Formula, Functional, Remark, Effective work function (EWF) [eV]
"a-HfSiO4 with a largely disordered Pt3Zr metal gate, interfacial oxygen 7 nm⁻²", r²SCAN, a learned potential made the glass; this method failed its lab check, 5.352